crystal  space group  functional  elastic stiffness constant C11 [GPa]  elastic stiffness constant C12 [GPa]  elastic stiffness constant C13 [GPa]  elastic stiffness constant C22 [GPa]  elastic stiffness constant C23 [GPa]  elastic stiffness constant C33 [GPa]
YCo2RhSi2  Imma, orthorhombic  DFT-r2SCAN  348  113  137  341  87.3  321